Task: estimate the r2SCAN+rVV10 result for Ba4Zn4SiGePb2 [Imm2].
Answer: formation energy per atom -0.51 eV per atom

Task: estimate the HSE06 hybrid DFT result for Nb3V3AlSn [R3].
Answer: formation energy per atom -0.16 eV per atom

Q: What does HSE06+D3(BJ) give for ordered ZrPtSTe1.5Se1.5 [Cm] (remark: doubtful: it includes the strain energy of another functional's geometry)?
A: The formation energy per atom is -0.85 eV per atom.

Task: estimate the rVV10 result for BaMnSi [P4/nmm].
Answer: formation energy per atom -0.24 eV per atom

Q: What does HSE06 hybrid DFT give for ordered Mg2.5Cd0.5Ir2Ag [I4/mmm]?
A: The formation energy per atom is -0.25 eV per atom.

Q: What does DFT (PBEsol) give for SrPt2As2 [I4/mmm]?
A: The formation energy per atom is -0.74 eV per atom.

Q: What does revTPSS give for Zr2AlN3 [Immm] (remark: doubtful: it includes the strain energy of another functional's geometry)?
A: The formation energy per atom is -1.50 eV per atom.

Task: estimate the r2SCAN meta-GGA result for Cs4H3Br [Pmmm].
Answer: formation energy per atom -0.70 eV per atom

Q: What does PET-MAD-S 1.6 (machine-learned potential) give for Nb4TaMo3 [P4/mmm]?
A: The formation energy per atom is -0.09 eV per atom.

Task: estimate the HSE06 hybrid DFT result for P2Te2O7 [C2/m].
Answer: formation energy per atom -1.02 eV per atom

Task: estimate the SevenNet-l3i5+D3(BJ) (machine-learned potential) result for BaTiF6 [Cmme].
Answer: formation energy per atom -3.61 eV per atom

Q: What does SOGGA give for KAgZn3O4 [Cm] (remark: doubtful: it includes the strain energy of another functional's geometry)?
A: The formation energy per atom is -1.12 eV per atom.

Q: What does r2SCAN+D3(BJ) give for ordered In0.25Al0.25Ga0.5As0.25Sb0.75 [Pm]?
A: The formation energy per atom is -0.23 eV per atom.

Task: estimate the OFR2 result for Ni3Sb [Pm-3m].
Answer: formation energy per atom -0.12 eV per atom
In the lab, Ni3Sb (δ, Pmmn) shows a formation enthalpy of -75.3 kJ/mol.

Task: estimate the BLYP result for ordered GaP0.8Sb0.2 [Imm2].
Answer: formation energy per atom -0.37 eV per atom

Q: What does optB88-vdW give for SrCa2As2 [P-3m1]?
A: The formation energy per atom is -1.26 eV per atom.

Q: What does BEEF-vdW give for ZrAgAu [I4mm]?
A: The formation energy per atom is -0.28 eV per atom.

Q: What does optB88-vdW give for HfMo3C2N2 [P-3m1] (remark: doubtful: it includes the strain energy of another functional's geometry)?
A: The formation energy per atom is -0.47 eV per atom.

Q: What does TM give for LiTlS2 [P-4m2]?
A: The formation energy per atom is -0.68 eV per atom.

Task: estimate the MACE-MPA-0+D3(BJ) (machine-learned potential) result for LuH2Br [R-3m].
Answer: formation energy per atom -1.31 eV per atom

Q: What does PET-MAD-S 1.6 (machine-learned potential) give for La6InPb3 [Pmm2]?
A: The formation energy per atom is -0.64 eV per atom.

Q: What does DFT-LDA give for Lu4S [R-3m] (remark: doubtful: it includes the strain energy of another functional's geometry)?
A: The formation energy per atom is -0.73 eV per atom.

Task: estimate the MS-PBEl result for MgCrCl6 [R-3] (remark: doubtful: it includes the strain energy of another functional's geometry).
Answer: formation energy per atom -1.10 eV per atom

Task: estimate the AM05 result for ordered Hf0.5Zr1.5Cu [P4mm].
Answer: formation energy per atom -0.14 eV per atom

Task: estimate the HSE06 hybrid DFT result for InVO4 [I41/a].
Answer: formation energy per atom -2.04 eV per atom

Q: What does r2SCAN meta-GGA give for TiTaNb [I4mm]?
A: The formation energy per atom is 0.07 eV per atom.

Task: estimate the HSE06 hybrid DFT result for ordered Si0.5Ge0.5C [Ama2].
Answer: formation energy per atom 0.93 eV per atom

Task: estimate the r2SCAN meta-GGA result for ordered AlP0.25As0.25Sb0.5 [Cm].
Answer: formation energy per atom -0.41 eV per atom

Task: estimate the vdW-DF-cx result for TiNb2Ga [P4/mmm] (remark: doubtful: it includes the strain energy of another functional's geometry).
Answer: formation energy per atom -0.25 eV per atom

Task: estimate the r2SCAN meta-GGA result for NiPtPd8Bi2 [C2/m].
Answer: formation energy per atom -0.12 eV per atom

Task: estimate the PET-OMAD-S (machine-learned potential) result for AuInSn [P4_2/mmc].
Answer: formation energy per atom -0.20 eV per atom

Task: estimate the RPA@r2SCAN result for CsNaLiP [R3m].
Answer: formation energy per atom -0.49 eV per atom